First-principles data

Calculations on Al on Hf's site next to Ta on Hf's site in HfZrO4 [Pc] (polar orthorhombic phase, Hf and Zr in alternate (001) planes, charge 0, atom: Ta with 7 O at 1.93 to 2.25 Å, part of the defect) with PBEsol ΔSCF on r2SCAN geometries (remark: such values missed their lab check, which had only other elements; the frozen core may make Ta's shifts 10 to 20% too large) yield a Ta 4f BE shift referenced to the tantalum-on-hafnium defect with charge +1 of -0.33 eV.
With B2GP-PLYP-D3(BJ)//ωB97X-D3(BJ), we obtain for the gas-phase ion-pair formation e⁻ + V(NtBu)I3 → V(NtBu)I2⁺ + I⁻ + e⁻ (remark: not checked against measurements) a thermodynamic threshold energy at 0 K of 7.51 eV.
With PBEsol on r2SCAN geometries, we obtain for amorphous Ti₃₅Al₁₅N₅₀ with one Ti atom replaced by Hf (mean over sites) (remark: not checked against measurements; a learned potential made the glass; some hops don't start from their lowest state; sites were chosen for an easy hop of the host's atom) an activation barrier for a jump into an adjacent vacant Ti site of 0.67 eV.
Calculations on MoCl₅ on clean Cu(100) (coverage 0.99 per nm², intact) with rev-vdW-DF2 yield a shortest interfacial Mo-Cu bond, adsorbate Mo to substrate Cu of 2.75 Å.
Calculations on the Ti_Zr-N_O associate in monoclinic zirconium oxide [P2₁/c, monoclinic] (in its lowest form at each charge) with HSE06 hybrid DFT (remark: the supercell may bias an open shell's anisotropy; a charge isn't stable at this strain; not checked against measurements) yield a formation energy relative to the unstrained crystal at +1.5% hydrostatic volume strain, charge +2, Fermi energy at the valence band edge of 38 meV and a change in defect formation energy at +2% biaxial strain in the (001) plane for charge state +2, with the Fermi level at the VBM of 168 meV.
With HSE06 hybrid DFT, we obtain for Fᵢ in MgZn₃Se₄ [P-43m, cubic] (an ordered alloy) (remark: a lower state may be missing; the host's gap may be too narrow; this method missed its lab check) an E(+/-) - E_VBM of 0.62 eV and an E_CBM - E(+/-) of 2.02 eV.
Calculations on a Ga atom (neighbours O at 1.80, 1.87 and 1.88 Å; H at 1.61 Å; nearest metal Zn at 2.88 Å; 1.61 Å from the defect) at interstitial H (charge -1; as H on metal; nearest metals Ga at 1.6 Å, In at 2.1 Å, In at 2.9 Å, Zn at 3.4 Å and Ga at 3.7 Å) in amorphous mixed oxide of indium, gallium and zinc in the atomic proportions 2:1:3 with HSE06 ΔSCF on r2SCAN geometries (remark: not checked against measurements; a learned potential made the glass; usually not the lowest form at this charge; includes a lasting rearrangement of the glass; without the cell's charged background, about 0.2 eV higher per unit of positive charge) yield a Ga 2p core-level binding energy shift relative to the Ga average in the defect-free film of 0.29 eV.
Calculations on a C atom (bonded to 3 H and C; 5.3 Å above the adsorbate-free surface's top heavy atom; one of 3 alike) of intact adsorbed Zr(NEtMe)4 on amorphous Al2O3 with 7.2 OH per nm² (coverage 0.45 per nm²) with r2SCAN ΔSCF on r2SCAN+rVV10 geometries (remark: not checked against measurements; one small patch, and a learned potential made the glass; the surface is metastable, as it has a lower form; at best metastable, as a reacted form is lower; a bond of the surface opens) yield a ΔE_B(C 1s) versus C bonded to 3 H and C in Zr(NMeEt)4 vapour of 0.10 eV, an initial-state part of the C 1s shift (relative to C bonded to 3 H and C in gaseous Zr(NEtMe)4) of 0.66 eV and a final-state (screening) part of the C 1s shift (relative to C bonded to 3 H and C in gaseous Zr(NEtMe)4) of -0.56 eV.
With r2SCAN+rVV10, we obtain for the reaction O-TiCl3* + H2O → O-TiCl2(OH)* + HCl (co-reactant's ligand exchange; following O-H* + TiCl4 → O-TiCl3* + HCl; the grafted Ti is bonded to one O and one OH of the surface) on hydroxylated anatase-phase TiO₂ (001), terminal OH site density 4.7 per nm² (1.28 nm² cell) (remark: not checked against measurements) an E(separated products, best site found) − E(separated reactants) of -0.34 eV.
Calculations on Sc-doped antipolar orthorhombic Pbca HfO₂ with 6.25% Sc on the cation sites and 1.56% charge-compensating O vacancies on the O sites (clamped to the polar phase's (111) plane at -1% biaxial strain, in its own lowest orientation, one quasi-random Hf30Sc2O63 cell) with r2SCAN+rVV10 yield an average Bader charge of Sc of 2.11 e, an average Bader charge of Hf of 2.73 e and an average Bader charge of O of -1.36 e.
Calculations on Ge-doped α-Ga₂O₃ (R-3c) with 3.12% of the Ga sites substituted (1.3×10²¹ cm⁻³) (periodic array of neutral dopants, at the undoped r2SCAN lattice, no spin-orbit coupling) with TASK on r2SCAN geometries (remark: the same calculation in HSE06 missed its lab check) yield a calculated E_g(doped) − E_g(undoped), taken between host-like band edges of -0.131 eV.
With ωB97M-V/C-PCM//B3LYP-D4, we obtain for Si-Si bond cleavage in SiH(OSiH₃)₂-SiH₃ (a cluster model of the native oxide on silicon) by NH₂O⁻ in aqueous solution (3 further explicit waters, etchant at 1 mol/L, associative path) (remark: this method missed its lab check; in ωB97M-V/SMD it lies below a neighboring minimum, so is no barrier from that side) a ΔG_TS1 referenced to the separate reactants (Si–O bond making and H transfer, T = 25 °C) of 20.1 kJ/mol.
Calculations on the aqueous cleavage of the Si-P bond of Si(OH)3-PH2 (a cluster model of phosphorus-doped silicon) by HF2⁻ (3 further explicit waters, etchant at 1 mol/L, associative path) with LC-ωPBE-D3(BJ)/SMD//B3LYP-D4 (remark: this method missed its lab check) yield a Gibbs free energy of the product complex relative to the separated reactants at 25 °C of -70.7 kJ/mol.
With r2SCAN meta-GGA, we obtain for In segregant at the Ti-terminated Ir(111)/TiN(111) coincidence interface (one solute atom per 1.02 nm², matched at 16:13 surface cells, rotated by 13.9°, TiN strained by 0.8% and 0.8%) (remark: this method missed its lab check; an idealized interface, with no sites tried inside the TiN; the conductor would break within itself first) a Rice-Wang ΔW_sep per solute, solute retained on the cleaved TiN surface (< 0 embrittling) of -0.61 eV and a change in interfacial work of separation ΔW_sep per area, solute on the TiN side after fracture of -0.10 J m⁻².
With RPBE//r2SCAN+rVV10, we obtain for the reaction Cr* + MoF6(g) → [1 Mo in Cr's place, with 3 F adsorbed]* + CrF3(g) at a top Cr atom (originally bonded to 5 O) on bare (01-12) facet of Cr₂O₃ (1.32 nm² cell) (remark: not checked against measurements) a reaction energy of the conversion of -0.65 eV.
With RPBE, we obtain for Mg at the Σ9 (221)[1-10] symmetric tilt grain boundary in bcc Mo (1.12 solute atoms per nm²) (remark: the same calculation in r2SCAN missed its lab check) a strongest-binding-site segregation energy, relative to the most stable site in bulk Mo (negative if bound) of -0.91 eV.
With r2SCAN meta-GGA, we obtain for an In atom (bonded to 6 O; 3.66 Å from the defect) at interstitial H (charge -1; as H on metal; nearest metals Zn at 1.7 Å, Zn at 1.8 Å, Zn at 2.8 Å, Zn at 3.0 Å and In at 3.0 Å) in amorphous mixed oxide of indium, gallium and zinc in the atomic proportions 1:1:2 (remark: not checked against measurements; a learned potential made the glass; usually not the lowest form at this charge; without the cell's charged background, about 0.2 eV higher per unit of positive charge; with the core hole its sign may differ) an initial-state chemical shift of the In 1s binding energy from its mean in the defect-free film of 0.04 eV and an initial-state In 1s core-level binding energy shift relative to the same atom in the defect-free structure of 0.01 eV.
With PBEsol ΔSCF on r2SCAN+rVV10 geometries, we obtain for a Cl atom (bonded to La of the surface; accepting 4 H bonds from O) of reacted SiCl4 (split into Cl3Si (on O) and Cl (on La)) on La₂O₃(0001) (hexagonal, hydroxylated, 10.0 OH/nm²) (coverage 0.83 per nm²) (remark: not checked against measurements; one of several forms of this termination; the surface is metastable, as it has a lower form; other products may be lower; a little less sure, as it converged slowly) a Cl 2p3/2 BE shift (reference: Cl attached to Si in SiCl₄ vapor) of -5.50 eV.
With ωB97X-D3(BJ), we obtain for the prereaction complex for the ligand exchange Ta(CH₃)₂F₃(g) + Al(CH₃)₃(g) → Ta(CH₃)₃F₂(g) + Al(CH₃)₂F(g) (singlet) an entropy minus the summed entropies of the isolated reactants, all at 1 bar and 298 K of -164.7 J/(mol K) and a sum of Hirshfeld atomic charges Σq over the fragment from reactant 1 of 0.26 e.
Calculations on Zr on Hf's site next to interstitial O in HfO2 [Pca21] (charge +1, spin 1/2, about C1 symmetry, nucleus: O with 1 O at 1.31 Å, 1 Hf at 2.14 Å and 1 Zr at 2.20 Å, part of the defect and with the most spin) with r2SCAN on HSE06 geometries (remark: this charge is never the stable one; the electron may be partly the host's own; the sign means little, as η is near 1) yield a ¹⁷O quadrupole coupling constant of -13.3 MHz.
Calculations on Ti:HfO₂ in the non-polar Pbcn phase, 12.5% Ti on cation sites (clamped to the polar phase's (111) plane at +2% biaxial strain, in its own lowest orientation, one quasi-random Hf28Ti4O64 cell) with r2SCAN+rVV10 yield an effective coordination of Ti atoms of 5.6, a mean bond distance of Ti to its bonded neighbours of 1.961 Å, an effective coordination of Hf atoms of 5.8, a mean bond distance of Hf to its bonded neighbours of 2.085 Å, an effective coordination of O atoms of 2.9 and a mean bond distance of O to its bonded neighbours of 2.066 Å.
Calculations on a shorted capacitor of polar (Pca21) Hf0.5Zr0.5O2 (001) between N-ended VN(111) electrodes (8 cation planes thick, ordered alloy, rock-salt VN strained to fit the film, abrupt single-domain model, polarization counted from cubic fluorite) with RPBE on r2SCAN+rVV10 geometries (remark: the same calculation in r2SCAN+rVV10 missed its lab check; an electrode reconstructed; sensitive to spin; includes any change in the interface's bonding) yield a ΔΦ_B for electrons (P away from electrode − P toward electrode) of -1.43 eV.
With PBEsol ΔSCF on HSE06 geometries, we obtain for an O atom (bonded to 3 Hf at 2.00 to 2.12 Å; 2.6 Å from the defect's centre; 4.5 Å into the amorphous HfO2 from the SiO2/HfO2 interface nearest the channel's upper face) at an O vacancy (charge +2; 3.5 Å into the amorphous HfO2 from the SiO2/HfO2 interface nearest the channel's upper face) in a stack of HfO₂/SiO₂ on a (001)-oriented silicon substrate (remark: atoms' shifts narrowly missed their lab check; one small model of the interface; atoms move off their sites; the defect has rebonded away from its first site; a final state kept from drawing electrons into an empty level; includes this model's interface dipole) an O 1s CLS vs. the average BE in the interior of the defect-free a-SiO₂ layer atop the channel of -1.48 eV, an initial-state part of the O 1s CLS referenced to the defect-free amorphous SiO₂ mean line on the channel's upper face of -0.20 eV and a final-state part of the O 1s CLS referenced to the defect-free amorphous SiO₂ mean line on the channel's upper face of -1.28 eV.
With r2SCAN meta-GGA, we obtain for an O atom (bonded to 4 Zn; 2.60 Å from the defect) at an O vacancy with one H 4.0 Å away (charge -1; as H on metal; the missing O was bonded to 2 In and 2 Zn; the metals nearest to the vacant site are In at 1.3 Å, In at 1.7 Å, In at 2.8 Å, Zn at 3.8 Å and Ga at 3.8 Å) in amorphous mixed oxide of indium, gallium and zinc in the atomic proportions 3:1:2 (remark: not checked against measurements; a learned potential made the glass; metals trap two of the electrons, and in HSE06 such forms are almost never as stable as charge +1; without the cell's charged background, about 0.2 eV higher per unit of positive charge; with the core hole its sign may differ) an initial-state chemical shift of the O 1s binding energy from its mean in the defect-free film of -0.18 eV and an initial-state O 1s core-level binding energy shift relative to the same atom in the defect-free structure of -0.14 eV.